Calculated properties

Formula	Space group	Method	Result
AgPdTe3	P-1	r2SCAN+rVV10	formation energy -0.2 eV per atom
Mn2Co2Ni2InGa	P-4m2	r²SCAN	field gradient Vzz (Ga) 0.50 ×10²¹ V/m²; field gradient's asymmetry (Ga) 0.00; quadrupole coupling size (Ga) 2.06 MHz; highest NQR line (Ga) 1.03 MHz
Sr2Pd6BAs	R-3m	r²SCAN	reflectance (450 nm) 40 %; reflectance (550 nm) 51 %; reflectance (633 nm) 50 %; reflectance (650 nm) 49 %
RbK2AlSb2	Ibam	HSE06	calculated least direct gap 1.33 eV; calculated band gap with spin-orbit coupling 1.31 eV; calculated least direct gap with spin-orbit coupling 1.33 eV
C2H6CoO6	P21/c	r2SCAN+U+rVV10	formation energy -1.1 eV per atom
YSc2GaN	P4/mmm	r²SCAN	formation energy -1.2 eV per atom
La3Sc2Ga3O12	Ia-3d	r²SCAN	gap slope with pressure 24.2 meV/GPa; calculated gap slope with log volume -3.69 eV; calculated least direct gap slope with log volume -3.69 eV; hydrostatic bulk modulus 152 GPa
BaPb2BrF5	P4/nmm	r²SCAN	bulk modulus 42 GPa
Pd3CuSb	P21/m	r²SCAN	electrons per atom (filled shells, Sb 5p) 3.3; band centre from the Fermi level (filled shells, Sb 5p) -4.67 eV
Sc2Cr2Ge2C	C2/m	r²SCAN	calculated band gap 0.0 eV
FeRh4Zn2Si	P4/mmm	r²SCAN	states at the Fermi level 0.16 per eV per atom
La2IrPt3Sn4	P-4m2	r²SCAN	absorption of a small sphere in water (400 to 700 nm) 20 μm²/μm³; absorption of a small sphere in water (700 to 1350 nm) 7.1 μm²/μm³
Gd3FeO6	Cmc21	r2SCAN+U	magnetic moment 0.9 μB per atom
La3RhIn3Pb2	P-62m	r²SCAN	absorption of a small sphere in water (400 to 700 nm) 12 μm²/μm³; absorption of a small sphere in water (700 to 1350 nm) 4.1 μm²/μm³
ZrPdGe	P21/m	r²SCAN	states at the Fermi level 0.26 per eV per atom
CaAc2H8	Immm	r²SCAN	electrons per atom (filled shells, Ac 6d) 2.0; band centre from the valence band top (filled shells, Ac 6d) -2.60 eV; electrons per atom (filled shells, Ac 5f) 0.5; band centre from the valence band top (filled shells, Ac 5f) -1.76 eV; electrons per atom (filled shells, H 1s) 1.2; band centre from the valence band top (filled shells, H 1s) -2.33 eV